Formula, Space group, Case, Theory, Remark, Conduction-band effective mass [m₀]
ordered SrAgBiSe₁.₅S₁.₅, "P1̄, triclinic", "superlattice, 2/2 stacking", PBEsol, -, 0.29
MgSe, "P4₂/mnm, tetragonal", -, HSE06, -, 0.22
Ba2CPNIBr, Cm, 1 + 1 superlattice, PBEsol, -, 1.12
Zn2TaN3, Cmc21, -, PBEsol, -, 0.75
ordered GaTe₀.₂₅Se₀.₂₅S₀.₅, "P3m1, trigonal", "superlattice, 3/3 stacking", r2SCAN+D3(BJ), doubtful, 0.24
B₄SbAsP₂, "Pm, monoclinic", "superlattice, 1/1 stacking", MS2, -, 0.29
ScNaS₂, "P3m1, trigonal", -, AM05, -, 0.82
Cu₃KCs₂AsP, "R3m, rhombohedral", -, LDA, -, 0.33
ordered CdSi₀.₅Ge₀.₅N₂, "I4̄, tetragonal", "superlattice, 3/3 stacking", LAK, -, 0.23
Pb₃Sn₃SeSTe₄, "Pm, monoclinic", "superlattice, 1/1 stacking", r²SCAN, -, 0.15
Cs2BaSrSb2, Pccm, 1 + 1 superlattice, mBJ, -, 1.97
ordered IrSnSe₀.₅S₀.₅, "P1̄, triclinic", "superlattice, 4/4 stacking", r2SCAN+SOC, -, 1.67
ordered KRhSe₀.₅S₁.₅, "Cm, monoclinic", -, HSE06, doubtful, 0.56
W₂MnMgO₈, "P1̄, triclinic", "superlattice, 2/2 stacking", r²SCAN, not the ground state, 2.09
K₆OSe₂, "P3̄m1, trigonal", -, mTASK, -, 0.53
ordered Ga₀.₅Al₀.₂₅In₀.₂₅Se₀.₅S₀.₅, "P3m1, trigonal", "superlattice, 1/1 stacking", TPSS, -, 0.19